{"formula": "amorphous InGaZnO4 cooled from the melt at 270 K/ps", "case": "Ga atom (bonded to 4 O; 3.04 Å from the defect) at interstitial H (charge -1; as H on metal; nearest metals Zn at 1.7 Å, In at 1.9 Å, Zn at 2.6 Å, Ga at 2.8 Å and Ga at 3.0 Å)", "xc": "LAK on r²SCAN geometries", "remark": "such values missed their lab check; a learned potential made the glass; usually not the lowest form at this charge", "⁷¹Ga C_Q [MHz]": 13.2}